{"compound": "Cl-terminated Si(001)-(2×1)", "system": "reaction H(g) + Cl* → HCl(g) (abstraction by a radical) at a surface Si atom, slab model with a 2.36 nm² lateral cell", "method": "r²SCAN+rVV10", "remark": "this method missed its lab check on barriers", "activation barrier (from the adsorbed state) [eV]": 0.25, "transition-state energy (relative to the separated reactants) [eV]": 0.18, "reverse barrier (from the adsorbed products) [eV]": 0.73, "overall barrier (largest rise from any state to a later one, desorption included) [eV]": 0.25}
{"compound": "SiO2(0001) (α-quartz) with a surface hydroxyl density of 9.7 nm⁻² in the form of geminal silanols", "system": "etch step (*O)SiF3 + HF(g) → *OH + SiF4(g) (HF breaking the last Si-O back bond; once the site has reacted with 1 HF), periodic surface cell, 1.44 nm² in area", "method": "r²SCAN+rVV10", "remark": "this method missed its lab check on barriers; a higher saddle may lie on the way", "activation barrier (from the adsorbed state) [eV]": 1.44, "transition-state energy (relative to the separated reactants) [eV]": 0.87, "reverse barrier (from the adsorbed products) [eV]": 1.46}
{"compound": "a-TiO2 (4.1 OH/nm²)", "system": "reaction C2H5O* → C2H4 + O* + H* at a full inhibitor layer of ethanol (bound by EtOH + OH* → C2H5O* + H2O; 4.1 per nm²), 1.46 nm² of surface per supercell", "method": "optB88-vdW//r²SCAN+rVV10", "remark": "r2SCAN+rVV10 missed its lab check on layers' densities and losses; one patch of a glass that a learned potential made", "activation barrier [eV]": 1.65, "reaction energy (to the adsorbed products) [eV]": 0.28, "reaction energy (to the separated products) [eV]": 0.80, "desorption energy of the gaseous product [eV]": 0.52}
{"compound": "H-terminated Si0.5Ge0.5(100)-(2×1) (one H per dimer atom)", "system": "reaction Si-H* + BuSH → Si-SBu* + H2 (BuSH = butanethiol), 1.22 nm² of surface per supercell", "method": "rev-vdW-DF2//r²SCAN+rVV10", "remark": "r2SCAN+rVV10 missed its lab check on barriers; one random arrangement of the alloy", "activation barrier (from the adsorbed state) [eV]": 1.46, "transition-state energy (relative to the separated reactants) [eV]": 1.08}
{"compound": "otherwise hydrogen-terminated Ge(001) 2x1 surface", "system": "reaction AsH2C(CH3)3(g) → AsHC(CH3)3* + H* (dissociative adsorption) at the two atoms of one dimer (bare Ge and bare Ge), slab model with a 2.56 nm² lateral cell", "method": "RPBE//r²SCAN+rVV10", "remark": "r2SCAN+rVV10 missed its lab check on barriers", "activation barrier (from the adsorbed state) [eV]": 0.53, "transition-state energy (relative to the separated reactants) [eV]": 0.33, "reverse barrier [eV]": 1.17}
{"compound": "amorphous Si3N4 with 4.3 NH2 and 4.3 NH per nm², carrying the product of Mo(CO)6 → Mo(CO)5* + CO", "system": "reaction Mo(CO)5* + H2 → Mo(CO)5(H2) (which leaves the surface), 1.16 nm² of surface per supercell", "method": "HSE06-D3(BJ)//r²SCAN+rVV10", "remark": "not checked against measurements; its edge-sharing tetrahedra may be unusually reactive; one patch of a glass that a learned potential made; the slab has a lower form", "activation barrier (from the adsorbed state) [eV]": 1.02, "transition-state energy (relative to the separated reactants) [eV]": 0.90, "reaction energy (from the separated reactants to the adsorbed products) [eV]": 0.50, "reaction energy (from the separated reactants to the separated products) [eV]": 1.27, "desorption energy of the gaseous product [eV]": 0.78}
{"compound": "Cu(100), with half a layer of Cl in fourfold hollows (c(2×2))", "system": "reaction BuSH → SBu* + H* (by S-H scission, on the surface's metal atoms; BuSH = butanethiol), 1.01 nm² cell", "method": "rev-vdW-DF2//r²SCAN+rVV10", "remark": "r2SCAN+rVV10 missed its lab check on barriers; other bonds change too", "activation barrier (from the adsorbed state) [eV]": 1.55, "transition-state energy (relative to the separated reactants) [eV]": 1.16}